First-principles data

crystal & symmetry & functional & result \\
\hline
wadeite (ZrK2Si3O9) & - & r2SCAN + spin-orbit coupling & valence-band spin-splitting energy 0.00 meV; valence-band spin-splitting strength α_v 0.00 eV Å; SOC-induced conduction-band spin splitting 0.00 meV; k-linear conduction-band spin-splitting coefficient 0.00 eV Å \\
Hf2FePtSb2 & I-42d & r2SCAN + spin-orbit coupling & valence-band spin-splitting energy 10 meV; valence-band spin-splitting strength α_v 0.12 eV Å; SOC-induced conduction-band spin splitting 0.00 meV \\
palladium sulfite & P21/m & r2SCAN + spin-orbit coupling & valence-band spin-splitting energy 0.00 meV; valence-band spin-splitting strength α_v 0.00 eV Å; SOC-induced conduction-band spin splitting 0.00 meV; k-linear conduction-band spin-splitting coefficient 0.00 eV Å \\
ZrCu2SeS2 & C2/m & r2SCAN + spin-orbit coupling & valence-band spin-splitting energy 0.00 meV; valence-band spin-splitting strength α_v 0.00 eV Å; SOC-induced conduction-band spin splitting 0.00 meV; k-linear conduction-band spin-splitting coefficient 0.00 eV Å \\
ordered NaInTe1.5S0.5 & C2 & r2SCAN + spin-orbit coupling & valence-band spin-splitting energy 10 meV; valence-band spin-splitting strength α_v 0.27 eV Å; SOC-induced conduction-band spin splitting 7 meV; k-linear conduction-band spin-splitting coefficient 0.30 eV Å \\
ZnBiCsTe3 & Cmcm & r2SCAN + spin-orbit coupling & valence-band spin-splitting energy 0.00 meV; valence-band spin-splitting strength α_v 0.00 eV Å; SOC-induced conduction-band spin splitting 0.00 meV; k-linear conduction-band spin-splitting coefficient 0.00 eV Å \\
PdZnF4 & I-4 & r2SCAN + spin-orbit coupling & valence-band spin-splitting energy 4 meV; SOC-induced conduction-band spin splitting 0.00 meV \\
Cd2GeP4 & Pnma & r2SCAN + spin-orbit coupling & valence-band spin-splitting energy 0.00 meV; valence-band spin-splitting strength α_v 0.00 eV Å; SOC-induced conduction-band spin splitting 0.00 meV; k-linear conduction-band spin-splitting coefficient 0.00 eV Å \\
Ag2CaSiS4 & I222 & r2SCAN + spin-orbit coupling & valence-band spin-splitting energy 0.00 meV; SOC-induced conduction-band spin splitting 0.00 meV \\
HfGeTe4 & Cmc21 & r2SCAN + spin-orbit coupling & valence-band spin-splitting energy 6 meV; valence-band spin-splitting strength α_v 0.28 eV Å; SOC-induced conduction-band spin splitting 4 meV \\
Y3NaF10 & Fm-3m & r2SCAN + spin-orbit coupling & valence-band spin-splitting energy 0.00 meV; valence-band spin-splitting strength α_v 0.00 eV Å; SOC-induced conduction-band spin splitting 0.00 meV; k-linear conduction-band spin-splitting coefficient 0.00 eV Å \\
ordered W0.5Mo0.5SeS & P-6m2 & r2SCAN + spin-orbit coupling & valence-band spin-splitting energy 0.00 meV; SOC-induced conduction-band spin splitting 24 meV \\
C15H12ClN5O & P21 & r2SCAN + spin-orbit coupling & valence-band spin-splitting energy 0.00 meV; SOC-induced conduction-band spin splitting 0.00 meV \\
MgCuKSe2 & P2/c & r2SCAN + spin-orbit coupling & valence-band spin-splitting energy 0.00 meV; valence-band spin-splitting strength α_v 0.00 eV Å; SOC-induced conduction-band spin splitting 0.00 meV; k-linear conduction-band spin-splitting coefficient 0.00 eV Å \\
Mg2TlRb2Br7 & I4/mmm & r2SCAN + spin-orbit coupling & valence-band spin-splitting energy 0.00 meV; valence-band spin-splitting strength α_v 0.00 eV Å; SOC-induced conduction-band spin splitting 0.00 meV; k-linear conduction-band spin-splitting coefficient 0.00 eV Å \\
K4UO10P2 & P42/nmc & r2SCAN + spin-orbit coupling & valence-band spin-splitting energy 0.00 meV; valence-band spin-splitting strength α_v 0.00 eV Å; SOC-induced conduction-band spin splitting 0.00 meV; k-linear conduction-band spin-splitting coefficient 0.00 eV Å \\
KSbPo2 & C2/c & r2SCAN + spin-orbit coupling & valence-band spin-splitting energy 0.00 meV; valence-band spin-splitting strength α_v 0.00 eV Å; SOC-induced conduction-band spin splitting 0.00 meV; k-linear conduction-band spin-splitting coefficient 0.00 eV Å \\
MgH4C4O6 & I222 & r2SCAN + spin-orbit coupling & valence-band spin-splitting energy 0.00 meV; SOC-induced conduction-band spin splitting 0.00 meV \\
ordered Ba0.75Sr0.25S & Cmmm & r2SCAN + spin-orbit coupling & valence-band spin-splitting energy 0.00 meV; valence-band spin-splitting strength α_v 0.00 eV Å; SOC-induced conduction-band spin splitting 0.00 meV; k-linear conduction-band spin-splitting coefficient 0.00 eV Å \\
Na2BiInSe4 & P2/m & r2SCAN + spin-orbit coupling & valence-band spin-splitting energy 0.00 meV; valence-band spin-splitting strength α_v 0.00 eV Å; SOC-induced conduction-band spin splitting 0.00 meV; k-linear conduction-band spin-splitting coefficient 0.00 eV Å \\
GaSO4F & C2/c & r2SCAN + spin-orbit coupling & valence-band spin-splitting energy 0.00 meV; valence-band spin-splitting strength α_v 0.00 eV Å; SOC-induced conduction-band spin splitting 0.00 meV; k-linear conduction-band spin-splitting coefficient 0.00 eV Å \\
AuLiF5 & P-1 & r2SCAN + spin-orbit coupling & valence-band spin-splitting energy 0.00 meV; valence-band spin-splitting strength α_v 0.00 eV Å; SOC-induced conduction-band spin splitting 0.00 meV; k-linear conduction-band spin-splitting coefficient 0.00 eV Å \\
BiNaFr2I6 & Fm-3m & r2SCAN + spin-orbit coupling & valence-band spin-splitting energy 0.00 meV; valence-band spin-splitting strength α_v 0.00 eV Å; SOC-induced conduction-band spin splitting 0.00 meV; k-linear conduction-band spin-splitting coefficient 0.00 eV Å \\
Ge2SiAs3 & C2/m & r2SCAN + spin-orbit coupling & valence-band spin-splitting energy 0.00 meV; valence-band spin-splitting strength α_v 0.00 eV Å; SOC-induced conduction-band spin splitting 0.00 meV; k-linear conduction-band spin-splitting coefficient 0.00 eV Å \\